DFT-r2SCAN predicts that Ba2MnZnSb2F2 (P-4m2) has a formation enthalpy of -2.05 eV per atom. DFT-r2SCAN predicts that C14 Laves phase ScTc2 (P63/mmc) has a net magnetic moment μ of 0.00 μB/atom.